A neutral As-site vacancy (site 4 of 6) in In2Ga5As6Sb (Cm, monoclinic) (42-atom supercell, elemental reference states) was studied in PBEsol (remark: doubtful), where its defect formation enthalpy ΔH_f equals 2.83 eV.
Within r2SCAN+rVV10, a neutral W-site vacancy (site 1 of 4) in V5W11 (P4/mmm, tetragonal) (32-atom supercell, W-rich conditions) is found to have a defect formation enthalpy ΔH_f of 4.54 eV.
A neutral Cr vacancy (6-fold site) in CuCr5Se8 (I-4m2) (28-atom cell, from the pure elements) was studied in r2SCAN+rVV10 (remark: doubtful: it includes the strain energy of another functional's geometry), where its defect formation enthalpy ΔH_f equals 3.56 eV.
Within r²SCAN, a neutral Ir antisite on the Y site (5-fold site) in Y5Ir3 (Cc, monoclinic) (32-atom supercell, Y-rich conditions) is found to have a defect formation enthalpy ΔH_f of 3.77 eV.
A neutral Sb-site vacancy (next to 1 Ga and 3 In) in ordered In0.6Ga0.4Sb (Cm, monoclinic) (30-atom supercell, elemental reference states) was studied in r2SCAN+rVV10, where its defect formation enthalpy ΔH_f equals 2.57 eV.
A neutral Se antisite on the Ti site in a sheet of Zr2TiSe6 (36-atom supercell, elemental reference states) was studied in PBEsol, where its defect formation enthalpy ΔH_f equals 4.10 eV.
A neutral S antisite on the W site (site 1 of 2) in NbW2MoS8 (Pmm2, orthorhombic) (24-atom supercell, elemental reference states) was studied in MACE-MPA-0 (machine-learned potential) (remark: doubtful: it includes the strain energy of another functional's geometry), where its defect formation enthalpy ΔH_f equals 4.94 eV.
Within PBEsol, a neutral Y-site vacancy (next to 3 Si and 3 Te) in Y6Si2AsTe3 (P-1, triclinic) (36-atom supercell, elemental reference states) is found to have a defect formation enthalpy ΔH_f of 4.59 eV.
Within OFR2, a neutral Au-site vacancy in La2Ni3AuAs4 (P-4m2, tetragonal) (40-atom supercell, elemental reference states) (remark: doubtful: it includes the strain energy of another functional's geometry) is found to have a defect formation enthalpy ΔH_f of -0.09 eV.
Within SevenNet-l3i5+D3(BJ) (machine-learned potential), a neutral S-site vacancy in barium zinc oxysulfide (BaZnOS) (Pca2_1, orthorhombic) (32-atom supercell, elemental reference states) is found to have a defect formation enthalpy ΔH_f of 3.75 eV.
Within HSE06, a neutral Pd antisite on the Fe site (next to 3 Fe, 8 Ni and 1 Pd) in Fe4PdNi7 (P-1, triclinic) (24-atom supercell, elemental reference states) (remark: doubtful: it includes the strain energy of another functional's geometry) is found to have a defect formation enthalpy ΔH_f of -0.19 eV.
Neutral interstitial F in In5AlN3P3 (P3m1, trigonal) (36-atom supercell, elemental reference states) was studied in HSE06 (remark: doubtful: it includes the strain energy of another functional's geometry), where its defect formation enthalpy ΔH_f equals -1.53 eV.
The neutral Se self-interstitial in Pd5Se8 (I-4m2, tetragonal) (26-atom supercell, Pd-rich conditions) was studied in r2SCAN+SOC (remark: doubtful: it includes the strain energy of another functional's geometry), where its defect formation enthalpy ΔH_f equals 1.12 eV.
Within PBEsol, a neutral Ga antisite on the In site in ordered MgIn1.5Ga0.5O4 (R-3m, rhombohedral) (56-atom supercell, elemental reference states) is found to have a defect formation enthalpy ΔH_f of -0.86 eV.
A neutral Cu antisite on the Sn site in Pd2CuSn (P4/mmm, tetragonal) (32-atom supercell, elemental reference states) was studied in vdW-DF3-opt1 (remark: doubtful: it includes the strain energy of another functional's geometry), where its defect formation enthalpy ΔH_f equals 0.57 eV.
A neutral Ba antisite on the K site in K2BaCuN6O12 (Fmmm, orthorhombic) (44-atom supercell, elemental reference states) was studied in PBEsol, where its defect formation enthalpy ΔH_f equals -2.10 eV.
Within r2SCAN+D3(BJ)-ATM, a neutral Se-site vacancy (next to 4 Pd) in Pd5CuSe8 (I-4m2, tetragonal) (28-atom supercell, elemental reference states) (remark: doubtful: it includes the strain energy of another functional's geometry) is found to have a defect formation enthalpy ΔH_f of 1.63 eV.
A neutral Mo-on-Ge antisite (next to 4 Ge, 3 Mo and 1 Ta) in TaMo3Ge7Si (Pm) (24-atom cell, from the pure elements) was studied in r²SCAN, where its defect formation enthalpy ΔH_f equals 2.07 eV.
Within r²SCAN, neutral interstitial N in RuRh2 (P-3m1, trigonal) (27-atom supercell, Ru-rich conditions) is found to have a defect formation enthalpy ΔH_f of 1.19 eV.
A neutral Y-site vacancy (12-fold site) in Y2Pd5Si2 (P4/mmm, tetragonal) (36-atom supercell, elemental reference states) was studied in MACE-MPA-0 (machine-learned potential), where its defect formation enthalpy ΔH_f equals 3.89 eV.
A neutral B interstitial in Mg2NiIn8 (P4/mmm) (33-atom cell, from the pure elements) was studied in r2SCAN+rVV10 (remark: doubtful: it includes the strain energy of another functional's geometry), where its defect formation enthalpy ΔH_f equals 1.80 eV.
A neutral Se vacancy (site 3 of 3) in Sc6SnSe5 (C2/m) (36-atom cell, from the pure elements) was studied in SevenNet-l3i5 (machine-learned potential), where its defect formation enthalpy ΔH_f equals 4.07 eV.
Within r2SCAN+D3(BJ)-ATM, the neutral Cu self-interstitial in Ag7Cu2 (R-3, rhombohedral) (36-atom supercell, Cu-rich conditions) is found to have a defect formation enthalpy ΔH_f of 1.46 eV.
A neutral Sc antisite on the Te site in Sc10Ge3Te3 (P-62m, hexagonal) (32-atom supercell, elemental reference states) was studied in rev-vdW-DF2 (remark: doubtful: it includes the strain energy of another functional's geometry), where its defect formation enthalpy ΔH_f equals 3.11 eV.
Within HSE06, a neutral Zn-on-Hg antisite (site 3 of 5) in Hg5ZnSeTe5 (P1) (36-atom cell, from the pure elements) (remark: doubtful: it includes the strain energy of another functional's geometry) is found to have a defect formation enthalpy ΔH_f of -0.66 eV.
A neutral Zn-site vacancy in La6RhZn2 (P-62m, hexagonal) (27-atom supercell, elemental reference states) was studied in PBEsol, where its defect formation enthalpy ΔH_f equals 1.05 eV.
A neutral Ag antisite on the Y site in Y2AgGa9 (P4/mmm, tetragonal) (24-atom supercell, elemental reference states) was studied in MACE-MPA-0 (machine-learned potential), where its defect formation enthalpy ΔH_f equals 2.23 eV.
A neutral P-site vacancy (site 1 of 2) in ordered Ta0.5Nb0.5As0.5P0.5 (P1, triclinic) (24-atom supercell, elemental reference states) was studied in PBEsol, where its defect formation enthalpy ΔH_f equals 4.75 eV.
Neutral interstitial B in Au7Cu2 (P-62m, hexagonal) (27-atom supercell, Au-rich conditions) was studied in HSE06 (remark: doubtful: it includes the strain energy of another functional's geometry), where its defect formation enthalpy ΔH_f equals 1.60 eV.
Within MS1, a neutral O-site vacancy (site 3 of 5) in lutetium pyrosilicate (Lu2Si2O7) (P2_1/m, monoclinic) (44-atom supercell, elemental reference states) (remark: doubtful: it includes the strain energy of another functional's geometry) is found to have a defect formation enthalpy ΔH_f of 5.56 eV.
Within HSE06, the neutral Sn self-interstitial in BaCuSn (P-6m2, hexagonal) (24-atom supercell, elemental reference states) (remark: doubtful: it includes the strain energy of another functional's geometry) is found to have a defect formation enthalpy ΔH_f of 0.05 eV.
A neutral Li vacancy in NaLiMnS2 (P1) (30-atom cell, from the pure elements) was studied in r²SCAN, where its defect formation enthalpy ΔH_f equals 3.29 eV.